DFT results

Q: What does DFT-LDA give for CdY3N (Pm-3m)?
A: The atomic volume is 21.1 Å^3/atom.

Q: What does r²SCAN give for ordered In<sub>0.6</sub>Al<sub>0.4</sub>As (R3m) (external pressure of 2 GPa)?
A: The atomic volume is 25.4 Å^3/atom.